Calculations on rhombohedral B2O6RhSc (R-3, no. 148) with r²SCAN+rVV10 yield a density of 4.66 g/cm³, an energy above competing phases of 19 meV/atom and a cohesive energy of 6.52 eV/atom.

With r2SCAN, we obtain for monoclinic CaF6MgNa2 (P2_1/c, no. 14) a density of 2.96 g/cm³, an energy above competing phases of 41 meV/atom and a cohesive energy of 4.70 eV/atom.

With r2SCAN, we obtain for cubic Rh2SbSc (Fm-3m, no. 225) a density of 9.36 g/cm³, an energy above competing phases of 66 meV/atom, a cohesive energy of 5.19 eV/atom and a states at Fermi level of 0.92 per eV per atom.

With r2SCAN, we obtain for EuGe2-type strontium digermanide a density of 5.08 g/cm³, an energy above competing phases of -46 meV/atom, a cohesive energy of 3.76 eV/atom and a states at Fermi level of 0.09 per eV per atom.

With r²SCAN+D3, we obtain for monoclinic bismuth vanadate (Cc, no. 9) (non-spin-polarized) a density of 7.23 g/cm³. In the lab, BiVO4 (pucherite, Pbcn) shows a density of 6.63 g/cm³ (calculated from unit cell, X-ray).

With r2SCAN, we obtain for tetragonal C4GeLa4 (I-42d, no. 122) a density of 6.16 g/cm³, an energy above competing phases of 39 meV/atom and a states at Fermi level of 0.68 per eV per atom.

Calculations on cubic Hg3Th (Pm-3m, no. 221) with r2SCAN yield a density of 13.52 g/cm³, an energy above competing phases of 83 meV/atom, a cohesive energy of 2.06 eV/atom and a states at Fermi level of 0.86 per eV per atom. As measured, Hg3Th (Ni3Sn type, P63/mmc) has a density of 14.39 g/cm³ (calculated from X-ray lattice parameters).

With r²SCAN+rVV10, we obtain for LiIn2PS2 (I-4m2) a density of 3.92 g/cm³, an energy above competing phases of 13 meV/atom and a cohesive energy of 3.62 eV/atom.

With r2SCAN, we obtain for cubic BiMgPt (F-43m, no. 216) a density of 10.53 g/cm³, an energy above competing phases of 7 meV/atom, a cohesive energy of 3.83 eV/atom and a states at Fermi level of 0.37 per eV per atom.

Calculations on monoclinic As4Rb5 (C2/m, no. 12) with r2SCAN yield a density of 3.71 g/cm³, an energy above competing phases of -23 meV/atom, a cohesive energy of 2.25 eV/atom and a states at Fermi level of 0.26 per eV per atom.

Calculations on tetragonal Bi4CsF13 (I-4, no. 82) with r2SCAN yield a density of 7.13 g/cm³ and a cohesive energy of 3.85 eV/atom.

Calculations on Li2PtO2 (Immm) with PBEsol yield a density of 7.71 g/cm³.

Calculations on hexagonal NaNbTe2 (P6_3/mmc, no. 194) with r²SCAN+rVV10 yield a density of 6.13 g/cm³ and a cohesive energy of 3.98 eV/atom.

With rev-vdW-DF2, we obtain for orthorhombic CsCuO (Cmcm, no. 63) a density of 4.53 g/cm³ and an energy above competing phases of -46 meV/atom.

Calculations on Sc3MnC4 (Immm) with r2SCAN yield a density of 4.33 g/cm³, an energy above competing phases of -32 meV/atom, a cohesive energy of 6.28 eV/atom and a states at Fermi level of 0.25 per eV per atom.

Calculations on tetragonal BGaHgSe4 (I-4, no. 82) with r²SCAN+rVV10 yield a density of 6.37 g/cm³, an energy above competing phases of 13 meV/atom and a cohesive energy of 3.38 eV/atom.

With r2SCAN, we obtain for Rb2(N3)Br (I4/mmm) a density of 3.29 g/cm³, an energy above competing phases of 11 meV/atom and a cohesive energy of 3.64 eV/atom.

Calculations on monoclinic potassium dititanate (C2/m, no. 12) with r2SCAN yield a density of 3.01 g/cm³, an energy above competing phases of 0 meV/atom and a cohesive energy of 5.72 eV/atom.

With PBEsol, we obtain for cubic Ir4Sr3Zn4 (I-43m, no. 217) a density of 9.33 g/cm³ and a states at Fermi level of 0.09 per eV per atom.

Calculations on tetragonal GaNaS2 (I4/mcm, no. 140) with r2SCAN yield a density of 2.98 g/cm³ and a cohesive energy of 3.51 eV/atom.

Calculations on TiP-type hafnium phosphide (P6_3/mmc, no. 194) with r2SCAN yield a density of 9.68 g/cm³, an energy above competing phases of -151 meV/atom, a cohesive energy of 6.31 eV/atom and a states at Fermi level of 0.27 per eV per atom. Measurements on HfP (P63/mmc) find a density of 9.78 g/cm³ (X-ray).

Calculations on WOBrF (Immm) with r²SCAN+rVV10 yield a density of 7.26 g/cm³, an energy above competing phases of 57 meV/atom, a cohesive energy of 5.20 eV/atom and a states at Fermi level of 0.25 per eV per atom.

With r2SCAN, we obtain for orthorhombic IO4Y (Pca2_1, no. 29) a density of 5.48 g/cm³, an energy above competing phases of 3 meV/atom and a cohesive energy of 4.67 eV/atom.

With r²SCAN+rVV10, we obtain for rock-salt copper(I) chloride a density of 5.11 g/cm³, an energy above competing phases of 170 meV/atom and a cohesive energy of 3.19 eV/atom. In experiments on CuCl (F-43m), the cohesive energy is 142.7 kcal/mol. In experiments on CuCl (nantokite, F-43m), the density is 4.136 g/cm³ (synthetic).